DFT results

With mBEEF, we obtain for RhCuMnHf (space group F4̄3m) (on the lattice of HfMnIrRh) a density of states N(E) averaged over approximately E_F ± 0.2 eV of 0.637 states/eV per atom, a ⟨v_F⟩ of 4.686 10⁵ m/s, a spin polarization ratio near the Fermi energy of -3.33 % and a maximum site-projected spin moment of 4.120 μ_B.

Calculations on CoTiSi (space group P6̄2m) with SCAN (remark: doubtful: the average over energy may be far from the value at the Fermi level itself, and can even change the other way) yield a density of states N(E) averaged over approximately E_F ± 0.2 eV of 0.637 states/eV per atom.

With LDA, we obtain for Pt₅Ir (space group C2/m) a density of states N(E) averaged over approximately E_F ± 0.2 eV of 1.575 states/eV per atom.

Calculations on hexagonal iron(II) telluride with PBEsol+SOC yield a density of states N(E) averaged over approximately E_F ± 0.2 eV of 0.849 states/eV per atom, a maximum site-projected spin moment of 1.489 μ_B and a magnitude of the largest atomic orbital magnetic moment of 0.052 μ_B. Measurements on FeTe (P4/nmm) find an ordered moment of 2.3 μB (for Fe, approximate).

With LDA, we obtain for Ag₂Cu₂CaBa (space group P3̄m1) a density of states N(E) averaged over approximately E_F ± 0.2 eV of 0.337 states/eV per atom.

With PBEsol, we obtain for Pd₂ReTi₃ (space group P4/mmm) a density of states N(E) averaged over approximately E_F ± 0.2 eV of 0.944 states/eV per atom, a polycrystalline shear modulus in the Voigt-Reuss-Hill approximation of 50.55 GPa, a Hill-averaged Young's modulus of 139.1 GPa, a C11 of 269.3 GPa, a C12 of 143.9 GPa and a C13 of 173.6 GPa.

With optB88-vdW, we obtain for VW2 (space group P-3m1) a density of states N(E) averaged over approximately E_F ± 0.2 eV of 0.523 states/eV per atom and a ⟨v_F⟩ of 6.213 10⁵ m/s.

With HSE06, we obtain for Mo₂W₄TiTa (space group P4̄m2) a density of states N(E) averaged over approximately E_F ± 0.2 eV of 0.508 states/eV per atom.

Calculations on Sc₄As₃Se (space group Cmmm) with LAK yield a density of states N(E) averaged over approximately E_F ± 0.2 eV of 0.239 states/eV per atom.

Calculations on Rh₂MgCaGe₂ (space group P3̄m1) with r²SCAN+SOC yield a density of states N(E) averaged over approximately E_F ± 0.2 eV of 0.535 states/eV per atom.

With HSE06, we obtain for ordered Sn₁.₅Ge₁.₅Pb (space group R3m) a density of states N(E) averaged over approximately E_F ± 0.2 eV of 0.068 states/eV per atom.

With LDA (VWN), we obtain for Pd₃Pt (space group Cmmm) a density of states N(E) averaged over approximately E_F ± 0.2 eV of 2.059 states/eV per atom and a ⟨v_F⟩ of 2.660 10⁵ m/s.

With WC, we obtain for Ti2Hf3CN4 (space group P-6m2) a density of states N(E) averaged over approximately E_F ± 0.2 eV of 0.740 states/eV per atom.

Calculations on Al₂ZnHf (space group P4/mmm) with SG4 yield a density of states N(E) averaged over approximately E_F ± 0.2 eV of 0.256 states/eV per atom, a ⟨v_F⟩ of 8.231 10⁵ m/s, a ħω_p (directional average) of 5.801 eV, a ħω_p,ab of 5.665 eV, a Drude ħω_p (c-axis component) of 6.063 eV and a ρ × λ (directional average) of 14.03 10⁻¹⁶ Ω m².

Calculations on Hf2As3S (space group P4mm) with r2SCAN yield a density of states N(E) averaged over approximately E_F ± 0.2 eV of 0.172 states/eV per atom, a ħω_p (directional average) of 5.218 eV, a ħω_p,ab of 6.340 eV, a Drude ħω_p (c-axis component) of 1.135 eV, a ρ × λ (directional average) of 20.16 10⁻¹⁶ Ω m² and a ρλ figure of merit for basal-plane transport of 13.78 10⁻¹⁶ Ω m².

Calculations on Ga₂LaBaO₆ (space group Fm3̄m) with PBEsol yield a density of states N(E) averaged over approximately E_F ± 0.2 eV of 0.930 states/eV per atom, a polycrystalline shear modulus in the Voigt-Reuss-Hill approximation of 56.87 GPa, a Hill-averaged Young's modulus of 153.0 GPa, a C11 of 256.7 GPa, a C12 of 118.2 GPa and a C44 of 49.84 GPa.